First-principles data

YInAlGaO6 (R3, No. 146), biaxially strained by +1% in the (0001) plane / PBEsol / strain energy E_s 2.740 meV atom⁻¹ / mean biaxial stress (tension positive) 4.105 GPa